1. YAl2N3 (space group Cm): PBE average Y-site bond length (4 nearest neighbors) 2.195 Å
2. ScYO3 (space group C2/m): PBEsol average Y-site bond length (4 nearest neighbors) 2.195 Å
3. YGa2N3 (space group Cm): PBEsol average Y-site bond length (4 nearest neighbors) 2.190 Å